Relaxed structures from a DFT study of these cases:
- an O vacancy with added NH near the interface of amorphous Al2O3 on amorphous InGaZnO4
- an O vacancy near the interface of amorphous Al2O3 on amorphous InGaZnO4

They can include metastable forms and reference structures, such as a clean host or a free molecule. Learned potentials proposed many of the starting structures, and made any amorphous part.

A periodic cell (Al52Ga20HIn20NO157Zn20, charge +6), relaxed in r2SCAN:
271
Lattice="11 0 0 0 11 0 0 0 25.6374" pbc="T T T"
Ga 8.348 3.614 0.215
O 7.448 9.411 0.248
O 0.217 9.794 0.167
In 2.496 3.781 0.467
Zn 6.865 0.217 0.689
Zn 3.488 0.5 0.671
O 5.642 7.063 0.728
In 9.323 8.961 0.928
Ga 5.724 5.154 1.045
O 8.948 5.196 1.101
In 3.492 7.335 1.052
O 5.76 3.111 1.199
In 10.922 6.006 1.198
O 1.331 7.614 1.162
O 3.821 5.174 1.431
Zn 10.976 2.771 1.527
O 0.379 0.837 1.635
O 9.076 2.517 1.557
O 3.28 9.764 1.598
O 2.922 2.08 1.732
Zn 1.393 9.576 1.748
O 0.955 4.274 2.225
O 5.778 0.314 2.447
O 8.721 10.444 2.402
O 9.486 7.512 2.51
Ga 5.652 2.168 2.714
Ga 10.293 0.197 2.919
O 6.306 5.331 2.893
Zn 8.393 5.723 2.897
O 4.097 7.453 3.086
Zn 4.162 4.7 3.313
Zn 9.022 2.821 3.439
In 4.22 9.675 3.395
Ga 2.694 2.094 3.534
O 0.393 9.705 3.48
O 0.808 6.575 3.683
O 7.221 2.212 3.794
O 4.402 2.829 3.91
Ga 10.649 7.975 3.863
In 7.254 10.694 3.904
O 9.734 4.527 3.99
Ga 0.837 4.701 4.073
In 5.939 7.016 4.133
Zn 2.586 7.044 4.22
O 9.97 1.283 4.339
O 5.986 9.085 4.287
O 3.168 0.455 4.413
H 6.906 2.021 4.711
O 1.452 2.869 4.69
O 2.845 5.146 4.67
O 7.843 6.437 5.001
O 2.812 8.842 4.97
Zn 1.562 10.311 5.008
O 6.206 0.808 5.585
O 8.294 10.016 5.621
O 6.141 3.844 5.684
O 10.451 8.088 5.677
Ga 4.381 0.982 5.796
In 9.216 4.884 5.955
O 4.92 6.802 6
O 0.49 4.938 6.056
In 9.653 0.467 6.217
Zn 0.271 2.807 6.322
N 6.719 4.511 6.399
In 8.485 7.989 6.357
In 2.706 4.083 6.491
O 9.325 2.811 6.616
O 0.602 10.816 6.589
In 3.835 8.401 6.709
O 3.875 2.347 6.84
Zn 0.333 6.728 6.798
O 4.396 10.463 6.955
In 6.708 10.61 7.262
O 9.324 6.302 7.482
Zn 5.412 5.913 7.565
O 1.734 7.85 7.562
O 6.982 8.547 7.63
O 1.38 2.995 7.884
Ga 0.854 9.498 7.892
O 8.564 0.423 8.01
O 4.05 4.647 8.011
In 8.334 2.463 8.518
O 6.282 2.359 8.604
Ga 4.511 2.875 8.599
Zn 1.724 1.262 8.758
O 4.224 8.478 8.793
O 10.268 9.217 8.784
Ga 4.033 10.434 8.828
O 2.118 10.342 8.929
Zn 8.406 5.78 9.172
O 6.297 6.076 9.263
O 5.92 10.506 9.33
O 3.757 1.25 9.448
Zn 2.5 7.579 9.415
O 10.89 1.508 9.495
O 9.179 4.067 9.463
In 6.418 8.326 9.595
In 0.168 3.565 9.833
In 9.628 10.987 9.969
Zn 6.188 1.228 10.298
O 1.794 4.624 10.337
Ga 10.208 8.075 10.293
O 8.527 7.276 10.368
O 8.145 1.415 10.516
O 4.545 3.604 10.473
Ga 5.054 5.366 10.502
O 0.862 7.352 10.514
O 3.635 6.634 10.679
Ga 2.869 3.486 11.337
Zn 3.451 0.571 11.383
O 9.946 9.542 11.421
O 2.092 1.84 11.628
O 6.044 8.629 11.606
In 8.92 2.634 11.982
O 10.771 3.55 12.003
In 1.732 6.103 11.977
Ga 4.549 7.631 11.999
O 3.575 9.742 11.951
O 5.355 1.136 12.128
O 5.694 6.051 12.144
Zn 7.789 6.43 12.136
O 8.143 4.566 12.445
Zn 5.508 10.218 12.564
O 2.935 4.566 12.781
O 10.116 1.013 12.902
Ga 0.917 1.421 13.031
Ga 9.945 9.135 13.2
O 3.271 7.453 13.3
O 8.471 7.877 13.289
Ga 2.363 9.237 13.31
Zn 4.564 5.034 13.543
O 0.638 8.343 13.504
O 0.396 5.722 13.59
Ga 5.934 2.036 13.655
Al 10.901 4.057 13.726
O 7.794 2.169 13.787
O 1.634 10.909 13.829
O 5.926 3.818 14.022
Al 7.754 4.144 14.119
O 6.464 10.177 14.218
O 0.985 2.772 14.26
Ga 7.265 8.541 14.468
Al 0.552 7.028 14.746
O 9.466 3.892 14.814
O 9.47 9.92 14.77
In 9.317 1.047 14.915
O 3.171 9.292 15.049
O 7.471 5.678 15.061
O 5.302 1.473 15.322
Al 3.687 7.59 15.349
O 5.751 7.682 15.329
O 4.185 5.804 15.357
O 2.015 6.8 15.631
Al 2.016 10.532 15.605
Al 6.184 0.008 15.778
O 3.096 3.481 15.798
O 10.196 7.285 15.827
Al 5.859 5.794 15.925
Al 1.408 2.607 16.038
Al 2.498 5.111 16.099
O 2.29 1.097 16.239
Al 8.62 6.5 16.186
O 7.83 0.33 16.306
O 8.071 8.32 16.26
Al 9.886 9.041 16.322
O 0.573 9.716 16.315
O 10.576 1.919 16.39
Al 4.614 2.827 16.375
O 0.719 4.323 16.403
Al 9.884 3.608 16.67
O 5.774 4.164 16.77
O 5.527 9.818 16.875
Al 6.434 8.254 17.064
O 8.084 2.802 17.225
O 8.93 5.119 17.235
O 3.972 7.748 17.314
O 6.728 6.447 17.421
Al 7.292 4.283 17.672
O 2.761 10.26 17.653
Al 7.912 1.183 17.847
O 4.349 1.978 17.878
O 2.614 5.283 17.859
Al 4.186 9.391 17.916
Al 1.066 9.64 18.021
Al 2.693 1.128 18.1
O 1.553 2.548 18.091
O 10.095 9.095 18.312
Al 2.767 6.929 18.367
O 10.307 3.484 18.523
Al 1.169 4.319 18.475
O 1.369 7.995 18.524
O 6.495 0.558 18.69
Al 10.921 1.795 18.735
O 9.35 0.819 18.773
O 6.786 8.524 18.788
O 0.838 0.166 18.86
O 0.128 5.744 18.869
Al 9.466 5.01 19.234
Al 7.229 6.79 19.222
Al 10.711 7.435 19.187
O 8.98 6.843 19.328
Al 5.123 1.552 19.448
O 7.467 4.77 19.361
Al 9.482 10.271 19.604
O 4.572 9.378 19.674
O 3.394 0.913 19.836
Al 6.399 10.007 19.847
O 3.469 6.779 19.965
O 1.86 4.243 20.271
O 5.958 2.853 20.421
O 5.956 6.418 20.405
O 0.443 1.858 20.506
O 8.026 10.175 20.539
Al 0.963 0.133 20.733
Al 6.128 4.648 20.811
Al 4.844 7.788 20.789
O 2.132 9.755 20.848
O 5.597 0.396 20.924
O 0.157 7.439 20.926
Al 3.786 10.538 20.946
O 9.749 4.647 20.951
Al 2.946 5.447 20.999
O 10.486 10.179 21.018
Al 1.32 3.005 21.435
O 6.181 8.822 21.511
O 4.347 4.565 21.655
Al 6.538 1.744 21.769
Al 0.045 5.71 21.805
Al 1.717 8.165 21.763
O 1.8 6.267 22.087
O 3.606 8.169 22.058
O 8.213 2.264 22.248
Al 7.616 9.579 22.154
O 7.167 4.8 22.315
Al 8.838 4.094 22.412
O 2.672 2.393 22.476
O 0.964 0.354 22.552
O 0.491 3.991 22.616
Al 10.601 10.113 22.841
O 3.877 10.905 22.759
Al 4.098 3.337 22.925
O 9.773 5.922 23.031
O 9.057 8.981 22.985
O 7.067 0.049 23.134
O 5.576 2.37 23.135
O 0.761 8.744 23.249
Al 2.443 0.791 23.294
Al 6.568 5.67 23.738
O 5.012 6.359 23.714
Al 4.111 7.816 23.672
Al 8.44 1.319 23.766
Al 9.23 7.375 23.763
Al 5.336 10.751 23.765
O 9.918 0.384 24.137
O 9.302 3.586 24.179
Al 0.073 3.877 24.291
O 7.55 7.08 24.255
O 5.289 9.05 24.293
O 4.012 3.408 24.705
O 2.771 7.892 24.786
O 2.121 0.441 24.953
Al 5.68 2.579 25.033
Al 0.988 8.258 24.986
O 6.667 4.487 25.108
O 7.469 1.873 25.171
O 0.976 5.054 25.249
O 10.238 7.526 25.221
Al 6.47 8.114 25.23
O 5.157 0.744 25.253
O 0.571 2.481 25.261
Al 0.381 0.637 25.392

A periodic cell (Al52Ga20HIn20NO157Zn20, charge +5, net moment 1 μB), relaxed in r2SCAN:
271
Lattice="11 0 0 0 11 0 0 0 25.6374" pbc="T T T"
Ga 8.423 3.768 0.018
In 2.5 3.74 0.343
O 0.418 10.061 0.34
O 7.529 9.451 0.382
Zn 6.836 0.254 0.688
Zn 3.528 0.466 0.651
O 5.717 7.082 0.741
O 9.185 5.397 0.789
Ga 5.773 5.126 1.006
In 0.104 6.197 1.033
In 9.48 9.313 0.996
In 3.586 7.35 1.072
O 5.788 3.09 1.168
O 1.482 7.755 1.263
O 3.883 5.154 1.408
O 8.942 2.792 1.486
O 3.371 9.771 1.63
O 3.06 2.102 1.69
Zn 10.817 3.132 1.651
O 0.309 1.201 1.834
Zn 1.487 9.643 1.941
O 1.009 4.594 2.244
O 9.801 7.784 2.448
O 5.753 0.283 2.458
Zn 8.648 6.183 2.544
O 6.797 5.334 2.598
Ga 5.474 2.147 2.666
O 8.892 10.611 2.687
Zn 8.112 3.669 2.946
O 4.135 7.313 3.15
Ga 10.401 0.505 3.24
Zn 3.735 4.694 3.264
In 4.314 9.625 3.417
Ga 2.645 2.057 3.462
O 7.15 2.179 3.683
O 9.646 4.686 3.694
O 0.572 9.943 3.655
O 4.322 2.913 3.898
In 6.048 6.808 4.002
Ga 10.66 8.28 3.995
In 7.225 10.848 4.007
Ga 0.701 4.871 4.071
O 3.198 0.463 4.366
O 0.736 6.843 4.353
O 6.012 9.034 4.429
O 1.391 2.916 4.46
H 6.854 2.274 4.612
O 8.089 6.907 4.589
Zn 2.7 7.096 4.572
O 2.669 5.173 4.783
O 10.135 1.216 4.939
O 6.787 4.48 5.138
O 3.133 8.866 5.137
Zn 1.825 10.257 5.237
O 6.134 0.95 5.593
In 8.945 5.135 5.585
Ga 4.34 1.035 5.781
O 10.316 8.661 5.796
O 8.1 10.201 5.789
Zn 0.037 2.632 5.864
O 0.114 4.784 5.924
O 5.13 6.603 5.884
N 6.597 4.025 6.337
In 8.277 8.133 6.256
In 2.429 3.998 6.521
In 4.777 8.507 6.506
In 9.933 10.794 6.48
Zn 0.162 6.749 6.58
O 3.475 2.181 6.851
O 7.89 3.728 6.856
O 1.008 10.742 6.946
O 4.442 10.545 7.001
O 9.17 6.454 7.245
Zn 5.401 5.419 7.349
In 6.706 10.953 7.419
O 0.899 2.883 7.586
O 1.546 7.611 7.561
O 6.797 8.707 7.552
O 8.73 0.628 8.03
O 3.867 4.463 7.99
Ga 0.975 9.254 8.132
Zn 1.701 1.211 8.246
O 6.083 1.95 8.543
In 8.065 2.552 8.632
Ga 4.342 2.682 8.563
O 4.329 8.301 8.597
O 10.239 9.261 8.782
Ga 4.04 10.237 8.823
Zn 8.399 5.74 8.951
O 6.232 5.898 9.106
Zn 2.583 7.39 9.205
O 3.432 1.085 9.267
O 9.225 4.04 9.386
O 2.244 9.762 9.371
O 5.86 10.417 9.43
In 6.354 8.187 9.556
O 0.255 1.236 9.673
In 0.148 3.336 9.766
In 9.67 0.02 10.043
O 1.875 4.249 10.205
O 8.401 7.224 10.226
Ga 10.113 7.996 10.25
Zn 6.103 1.099 10.448
O 4.597 3.429 10.387
Ga 4.983 5.249 10.386
O 0.679 7.085 10.382
O 8.126 1.437 10.533
O 3.531 6.517 10.62
Zn 2.553 0.017 10.902
Ga 2.957 3.19 11.325
O 9.91 9.456 11.408
O 5.92 8.573 11.575
In 1.607 5.798 11.748
O 2.195 1.612 11.807
In 8.922 2.617 12.044
O 10.781 3.543 11.97
O 5.637 5.95 12.015
Ga 4.458 7.533 11.954
O 3.429 9.614 11.95
Zn 7.688 6.37 12.06
O 5.399 1.105 12.21
O 8.128 4.536 12.451
Zn 5.274 10.198 12.549
O 2.964 4.441 12.64
O 10.12 0.991 12.899
Ga 0.944 1.316 13.129
O 8.409 7.807 13.242
Ga 9.917 9.026 13.192
O 3.349 7.366 13.382
Ga 2.33 9.114 13.373
Zn 4.516 4.986 13.521
O 0.471 5.629 13.548
O 0.611 8.248 13.484
Ga 5.942 2.008 13.689
Al 10.915 3.995 13.723
O 7.813 2.16 13.85
O 1.536 10.771 13.915
O 5.916 3.8 14.03
Al 7.75 4.118 14.135
O 6.386 10.108 14.188
O 0.985 2.718 14.285
Ga 7.207 8.483 14.428
Al 0.576 6.931 14.707
O 9.469 9.859 14.749
O 9.483 3.894 14.812
In 9.321 0.987 14.933
O 7.458 5.635 15.075
O 3.164 9.23 15.087
Al 3.705 7.521 15.328
O 5.744 7.617 15.346
O 5.318 1.438 15.36
O 4.187 5.724 15.371
O 2.017 6.746 15.637
Al 2.006 10.457 15.662
O 3.093 3.427 15.822
O 10.201 7.223 15.77
Al 6.177 10.944 15.756
Al 5.853 5.726 15.948
Al 1.407 2.568 16.071
Al 2.503 5.066 16.118
Al 8.634 6.449 16.164
O 8.073 8.26 16.242
O 7.824 0.267 16.306
O 2.264 1.042 16.264
Al 9.887 8.97 16.3
O 10.568 1.893 16.404
Al 4.612 2.775 16.407
O 0.72 4.288 16.419
O 0.552 9.657 16.36
Al 9.893 3.59 16.685
O 5.78 4.105 16.81
O 5.532 9.773 16.881
Al 6.435 8.201 17.061
O 8.093 2.757 17.222
O 8.932 5.089 17.236
O 3.987 7.699 17.322
O 6.718 6.394 17.444
Al 7.316 4.242 17.69
O 2.748 10.201 17.668
Al 7.913 1.138 17.842
O 4.321 1.919 17.904
O 2.627 5.255 17.87
Al 4.187 9.343 17.914
Al 2.661 1.072 18.127
O 1.548 2.527 18.101
Al 1.041 9.589 18.068
Al 2.786 6.897 18.387
O 10.123 9.061 18.375
Al 1.186 4.311 18.508
O 10.294 3.465 18.562
O 1.39 7.955 18.579
O 6.5 0.525 18.712
Al 10.919 1.786 18.748
O 9.355 0.795 18.778
O 6.807 8.493 18.78
O 0.856 0.158 18.871
O 0.146 5.712 18.928
Al 7.258 6.769 19.218
Al 9.5 5.001 19.295
Al 10.736 7.396 19.286
O 7.501 4.702 19.388
O 8.99 6.809 19.352
Al 5.103 1.492 19.458
Al 9.513 10.259 19.63
O 4.594 9.34 19.675
Al 6.419 9.962 19.845
O 3.386 0.847 19.873
O 3.528 6.761 19.97
O 1.95 4.227 20.264
O 5.955 2.8 20.422
O 6.002 6.388 20.408
O 0.472 1.882 20.509
O 8.045 10.142 20.538
Al 0.995 0.16 20.745
Al 6.145 4.617 20.789
Al 4.886 7.758 20.784
O 5.596 0.328 20.949
O 2.11 9.735 20.866
Al 2.99 5.451 21.021
O 0.136 7.468 21.017
Al 3.779 10.448 20.985
O 9.748 4.725 21.071
O 10.487 10.276 21.066
Al 1.389 3.015 21.426
O 6.242 8.766 21.513
Al 6.537 1.672 21.734
O 4.417 4.573 21.651
Al 1.721 8.15 21.784
Al 0.149 5.771 21.855
O 1.92 6.303 22.123
O 3.678 8.25 22.053
Al 7.68 9.52 22.148
O 8.231 2.14 22.186
Al 8.784 3.885 22.291
O 7.2 4.752 22.301
O 2.761 2.398 22.434
O 1.008 0.42 22.566
O 0.631 4.03 22.6
O 3.88 10.885 22.814
Al 4.173 3.335 22.891
Al 10.669 10.179 22.869
O 9.138 9.006 23.016
O 5.621 2.317 23.118
O 7.118 10.991 23.137
Al 2.483 0.854 23.3
O 0.862 8.863 23.31
O 10.229 5.997 23.373
Al 6.655 5.718 23.692
O 5.105 6.416 23.703
Al 4.192 7.87 23.668
Al 5.383 10.747 23.749
Al 8.445 1.24 23.756
Al 9.412 7.44 23.862
O 9.322 3.634 24.017
O 9.971 0.429 24.225
Al 0.043 4.264 24.209
O 7.683 7.101 24.255
O 5.415 9.063 24.313
O 4.097 3.435 24.667
O 2.885 8.032 24.832
O 2.131 0.761 24.993
Al 5.728 2.561 25.007
Al 1.132 8.498 25.046
O 7.491 1.863 25.116
O 6.724 4.52 25.067
O 5.183 0.734 25.243
O 1.21 5.222 25.183
O 10.369 7.841 25.308
Al 6.598 8.136 25.263
O 0.476 2.781 25.36
Al 0.408 0.92 25.519

A periodic cell (Al52Ga20HIn20NO157Zn20, charge +6), relaxed in HSE06:
271
Lattice="11 0 0 0 11 0 0 0 25.6374" pbc="T T T"
Ga 8.347 3.651 0.161
O 7.49 9.4 0.35
O 0.27 9.862 0.265
In 2.534 3.807 0.386
Zn 6.814 0.198 0.588
Zn 3.499 0.49 0.604
O 5.675 7.083 0.742
Ga 5.721 5.149 0.991
In 10.924 6.06 1.045
In 3.517 7.301 1.03
In 9.396 9.069 0.961
O 8.958 5.236 1.077
O 5.796 3.069 1.151
O 1.382 7.617 1.182
O 3.834 5.157 1.403
O 9.113 2.578 1.491
O 2.962 2.114 1.625
Zn 0.025 2.879 1.572
O 3.328 9.81 1.61
O 0.376 0.943 1.77
Zn 1.463 9.547 1.805
O 0.921 4.489 2.217
O 5.843 0.246 2.415
O 9.714 7.554 2.435
Ga 5.722 2.102 2.644
O 8.938 10.372 2.679
O 6.268 5.245 2.808
Zn 8.51 5.877 2.829
O 4.11 7.455 3.047
Ga 10.458 0.259 3.162
Zn 8.829 3.082 3.254
Zn 4.222 4.62 3.316
Ga 2.776 2.03 3.409
In 4.294 9.65 3.366
O 0.607 9.748 3.591
O 7.331 2.045 3.71
O 4.48 2.728 3.848
Ga 10.672 8.121 3.878
In 7.28 10.697 3.933
O 9.801 4.496 3.99
In 5.982 6.943 3.962
Ga 0.916 4.753 4.074
O 0.866 6.764 4.196
O 6.019 9.03 4.322
O 3.228 0.435 4.377
O 1.492 2.85 4.426
Zn 2.795 7.024 4.409
H 6.994 2.008 4.64
O 7.997 6.569 4.648
O 2.868 5.082 4.673
O 10.182 1.052 4.822
O 3.165 8.795 5.132
Zn 1.845 10.159 5.156
O 6.356 4.076 5.305
O 6.234 0.88 5.547
Ga 4.429 1.081 5.724
O 10.243 8.382 5.683
O 8.09 10.008 5.735
Zn 0.489 2.007 5.854
In 9.336 5.071 5.869
O 5.226 6.691 5.924
O 0.478 4.969 6.055
In 8.17 7.951 6.212
Zn 0.525 6.918 6.328
N 6.703 4.054 6.426
In 9.867 10.621 6.409
In 2.498 4.008 6.528
O 7.932 3.546 6.608
In 4.651 8.534 6.595
O 0.881 10.659 6.743
O 3.855 2.395 6.774
O 4.462 10.616 6.988
O 8.944 6.385 7.343
In 6.718 10.906 7.377
O 1.152 2.659 7.479
Zn 5.363 5.597 7.455
O 6.742 8.691 7.535
O 1.641 7.742 7.593
O 8.703 0.565 7.953
O 3.861 4.592 8.028
Ga 1.028 9.369 8.132
O 6.207 2.123 8.572
In 8.224 2.489 8.603
Ga 4.458 2.818 8.558
Zn 1.686 1.227 8.717
O 4.225 8.455 8.674
O 10.294 9.324 8.808
Ga 4.008 10.402 8.819
Zn 8.31 5.798 9.083
O 9.223 4.106 9.239
O 6.231 6.025 9.182
Zn 2.538 7.249 9.207
O 2.158 10.305 9.181
O 3.656 1.274 9.402
O 5.879 10.495 9.388
In 6.3 8.293 9.54
O 10.975 1.528 9.657
In 0.06 3.563 9.979
In 9.687 0.038 10.06
O 1.772 4.522 10.25
O 8.479 7.267 10.315
Ga 10.164 8.062 10.275
Zn 6.152 1.183 10.391
O 4.573 3.569 10.429
O 8.149 1.45 10.542
Ga 5.053 5.335 10.484
O 0.791 7.264 10.455
O 3.627 6.581 10.594
Zn 3.359 0.504 11.338
Ga 2.883 3.448 11.287
O 9.902 9.515 11.431
O 5.966 8.601 11.553
O 2.106 1.836 11.703
In 1.699 6.099 11.948
Ga 4.471 7.613 11.939
O 3.556 9.73 11.992
In 8.886 2.587 12.113
O 10.687 3.584 12.058
O 5.644 6.045 12.118
Zn 7.733 6.42 12.123
O 5.329 1.112 12.173
O 8.069 4.532 12.443
Zn 5.455 10.174 12.598
O 2.936 4.575 12.685
O 10.118 1.005 12.946
Ga 0.934 1.387 13.09
O 3.146 7.41 13.178
Ga 9.897 9.093 13.217
O 8.405 7.874 13.284
Ga 2.326 9.191 13.325
Zn 4.524 5.027 13.548
O 0.586 8.328 13.519
O 0.408 5.709 13.594
Ga 5.895 2.022 13.695
O 7.758 2.139 13.85
Al 10.9 4.059 13.789
O 1.631 10.869 13.863
O 5.893 3.807 14.035
Al 7.715 4.149 14.139
O 6.432 10.155 14.245
O 0.979 2.759 14.274
Ga 7.239 8.526 14.507
O 9.433 3.884 14.816
Al 0.536 7.012 14.756
O 9.449 9.9 14.787
In 9.301 1.015 14.964
O 3.161 9.236 15.044
O 7.446 5.68 15.073
O 5.28 1.46 15.359
O 4.168 5.803 15.36
O 5.729 7.67 15.371
Al 3.671 7.574 15.458
O 1.998 6.789 15.646
Al 2.029 10.497 15.638
O 3.087 3.477 15.808
O 10.163 7.266 15.819
Al 6.163 10.994 15.805
Al 5.841 5.783 15.945
Al 1.399 2.602 16.057
Al 2.456 5.095 16.116
O 2.268 1.083 16.248
Al 8.588 6.493 16.222
O 7.806 0.32 16.329
O 0.698 4.319 16.348
O 8.055 8.314 16.28
Al 9.885 9.014 16.334
O 0.571 9.685 16.318
O 10.557 1.917 16.396
Al 4.595 2.822 16.408
Al 9.875 3.606 16.679
O 5.762 4.157 16.789
O 5.507 9.8 16.897
Al 6.422 8.242 17.089
O 8.068 2.789 17.248
O 8.91 5.098 17.236
O 6.728 6.437 17.428
O 3.949 7.73 17.353
O 2.751 10.238 17.63
Al 7.284 4.271 17.692
Al 7.897 1.175 17.867
O 4.323 1.97 17.903
O 2.594 5.275 17.867
Al 4.171 9.378 17.943
Al 1.044 9.626 18.029
Al 2.663 1.114 18.11
O 1.544 2.562 18.076
O 10.105 9.103 18.318
Al 2.739 6.909 18.41
O 10.309 3.489 18.521
Al 1.16 4.327 18.521
O 1.369 7.998 18.555
O 6.477 0.551 18.704
Al 10.914 1.802 18.721
O 0.857 0.179 18.838
O 9.35 0.816 18.768
O 0.128 5.75 18.846
O 6.752 8.506 18.808
Al 9.486 5.033 19.225
Al 7.233 6.778 19.234
Al 10.72 7.42 19.241
O 8.973 6.848 19.293
O 7.453 4.773 19.372
Al 5.105 1.537 19.466
Al 9.487 10.273 19.601
O 4.56 9.372 19.69
O 3.384 0.883 19.844
Al 6.386 9.999 19.861
O 3.472 6.769 19.99
O 1.883 4.249 20.289
O 5.954 2.848 20.423
O 5.967 6.422 20.428
O 0.462 1.87 20.476
O 8.024 10.162 20.516
Al 0.964 0.148 20.718
Al 6.136 4.65 20.815
Al 4.85 7.785 20.796
O 5.599 0.393 20.942
O 9.761 4.696 20.945
O 2.103 9.748 20.855
O 0.135 7.461 20.96
O 10.47 10.241 21.021
Al 3.755 10.502 20.955
Al 2.941 5.461 21.053
Al 1.322 3.009 21.424
O 6.188 8.836 21.522
Al 6.572 1.744 21.747
O 4.372 4.58 21.67
Al 0.064 5.763 21.795
Al 1.688 8.135 21.76
O 3.617 8.201 22.057
Al 7.641 9.587 22.138
O 8.239 2.283 22.226
O 1.823 6.261 22.154
O 7.188 4.813 22.318
Al 8.877 4.131 22.389
O 0.959 0.398 22.531
O 2.68 2.406 22.475
O 0.463 3.961 22.597
Al 10.623 10.147 22.831
O 3.86 10.905 22.758
Al 4.127 3.323 22.89
O 9.078 9.01 22.985
O 7.109 0.065 23.112
O 5.593 2.341 23.113
O 9.814 5.919 23.079
Al 2.433 0.805 23.278
O 0.788 8.801 23.273
Al 8.487 1.363 23.749
Al 6.599 5.713 23.72
Al 4.143 7.88 23.669
Al 5.364 10.78 23.687
O 5.059 6.433 23.753
Al 9.28 7.405 23.752
O 9.946 0.407 24.176
O 9.313 3.564 24.163
Al 0.081 3.875 24.265
O 7.598 7.107 24.261
O 5.353 9.097 24.291
O 4.059 3.428 24.665
O 2.819 7.97 24.811
O 2.095 0.476 24.939
Al 5.701 2.569 24.99
Al 1.038 8.344 24.992
O 7.481 1.876 25.142
O 6.687 4.512 25.088
O 5.163 0.745 25.199
O 1.013 5.051 25.194
O 10.284 7.619 25.215
Al 6.508 8.128 25.234
O 0.575 2.522 25.311
Al 0.387 0.692 25.455
